First-principles data

We ran PET-MAD-S 1.6+D3(BJ) (machine-learned potential) on Ga5Al3S8 [P3m1] and found that its cell volume per atom is 21.5 A^3/atom. When PdCo$_2$ [P$\bar{3}$m1, #164] is calculated with PET-OMat-S (machine-learned potential), the cell volume per atom is 12.6 A^3/atom. When SrCoOS [Pmmm, #47] (4 GPa) is calculated with PET-OMat-S (machine-learned potential) (remark: doubtful: it relaxed to a cell whose proportions differ from the given one's by over 8%), the cell volume per atom is 17.8 A^3/atom. When HgSbSe$_2$ [R$\bar{3}$m, #166] is calculated with PBEsol, the cell volume per atom is 24.8 A^3/atom.